crystal  method  Rh-C distance (reacting bond in the first reactant) [Å]  Rh-C Mayer bond order (reacting bond in the first reactant)  Hirshfeld charge on the Rh in the first reactant [e]  Al-Cl distance (reacting bond in the second reactant) [Å]  Al-Cl Mayer bond order (reacting bond in the second reactant)  Hirshfeld charge on the Al in the second reactant [e]
gas-phase ligand exchange Rh(EtCp)(CO)2 + AlCl3 → RhCl(CO)2 + Al(EtCp)Cl2  ωB97X-D3(BJ)  2.22  1.67  0.21  2.07  1.27  0.54